First-principles data

[CdCl3(OH)]2- (solvent: water), tetrahedral geometry, singlet state; ωB97M-V/SMD//B3LYP-D4 with no outer waters; IAO charge on Cd 1.44 e; mean IAO charge of the coordinated chlorine atoms -0.86 e; q_IAO(OH ligand) -0.87 e; highest IAO charge on any H atom 0.363 e